Computed values

[HSE06 on r²SCAN geometries] glassy InGaZnO₄, Ga atom (bonded to 4 O; 3.75 Å from the defect) at an O vacancy (charge +2; the missing O was bonded to 2 In, 1 Ga and 1 Zn; nearest metals Zn at 2.5 Å, In at 2.5 Å, Ga at 2.7 Å, In at 2.8 Å and Zn at 3.1 Å) (remark: such values missed their lab check; a learned potential made the glass): quadrupole coupling C_Q of ⁷¹Ga = -20.4 MHz